Calculated properties

When ZnAl2SnN4 in Pm is calculated with HSE06 hybrid DFT, the volume per atom is 11.9 A^3/atom.